First-principles data

| formula | case | theory | remark | mean surface M–(μ_4-O) bond distance [Å] | avg. Bader charge of surface O (CN = 4) [e] |
|---|---|---|---|---|---|
| unsupported ultrathin film of alpha-phase Al2O3 (corundum, R-3c) consisting of 8 cation layers parallel to (01-12) | indexing cell: 4.8 × 4.8 × 13.0 Å, surface substitution: O → 2 Cl, count on each face: 1 per 24 Å² cell | r2SCAN+rVV10 | not checked against measurements | 1.90 | -1.69 |